We ran GGA-PBEsol on Ti4MoGa [P4/mcc] and found that its mean density of states in a window of roughly ±0.4 eV centred on EF is 1.234 states/eV per atom, its Voigt–Reuss–Hill shear modulus is 35.21 GPa, its VRH Young's modulus is 97.00 GPa, its elastic tensor component C11 is 163.8 GPa, its elastic tensor component C12 is 128.8 GPa and its elastic tensor component C13 is 98.81 GPa.